Calculations on LaTe2 (lanthanum ditelluride) (Pma2) with r²SCAN+rVV10 yield a density of 6.81 g/cm³, an energy above competing phases of -11 meV/atom, a cohesive energy of 4.72 eV/atom and a states at Fermi level of 0.09 per eV per atom. In experiments on LaTe2 (Fe2As structure, P4/nmm), the density is 6.82 g/cm³.
With r²SCAN+D4, we obtain for silver bismuth sulfide (Ag3BiS3) (R3c) a density of 6.73 g/cm³ and an energy above competing phases of 19 meV/atom.
Calculations on calcium iridium platinum boride (Ca2Ir7Pt2B6) (C222) with r2SCAN meta-GGA yield a density of 13.17 g/cm³, a cohesive energy of 6.57 eV/atom and a states at Fermi level of 0.17 per eV per atom.
With r²SCAN+rVV10, we obtain for sodium copper hafnium selenide (NaCuHf2Se5) (Cmcm) a density of 6.74 g/cm³, an energy above competing phases of -4 meV/atom and a cohesive energy of 4.91 eV/atom.
With r²SCAN+D4, we obtain for CdGeN2 (Pna21) a density of 6.80 g/cm³ and an energy above competing phases of -26 meV/atom.
Calculations on potassium copper manganese fluoride (K2CuMnF6) (Cmmm) with r²SCAN+U yield a density of 3.73 g/cm³ and an energy above competing phases of 7 meV/atom.
With r2SCAN meta-GGA, we obtain for lead copper fluoride (PbCuF6) (P-1) a density of 5.80 g/cm³, an energy above competing phases of -21 meV/atom and a cohesive energy of 3.49 eV/atom.
Calculations on Cl2O4 (dichlorine tetroxide) (P2_1) with r²SCAN+D4 yield a density of 2.27 g/cm³ and an energy above competing phases of 241 meV/atom.
Calculations on body-centered cubic potassium with r²SCAN+rVV10 yield a density of 0.87 g/cm³, a cohesive energy of 0.92 eV/atom and a states at Fermi level of 0.715 per eV per atom. As measured, it has a density of 0.86 g/cm³ (cubic, 293 K) and a cohesive energy of 90.8 kJ/mol.
Calculations on barium europium iodide (Ba2EuI6) (R-3) with DFT (PBE) yield a density of 3.90 g/cm³, an energy above competing phases of 21 meV/atom and a cohesive energy of 3.25 eV/atom.
Calculations on cubic Laves phase LaRu2 with DFT (PBE) yield a density of 9.88 g/cm³, a cohesive energy of 6.00 eV/atom and a states at Fermi level of 1.30 per eV per atom.
Calculations on magnesium chromium vanadium oxide (MgCrVO4) (Imma) with r²SCAN+U yield a density of 4.31 g/cm³ and an energy above competing phases of 5 meV/atom.